Computed values

| Formula | Space group | System | Method | Remark | Energy difference ΔE with respect to the P-3m1 arrangement having 12% dissimilar-atom pairs [meV/atom] |
|---|---|---|---|---|---|
| titanium niobium carbide (TiNbC) | P3m1 | P3m1 order with 25% unlike pairs | HISS | doubtful: it includes the strain energy of another functional's geometry | 12.13 |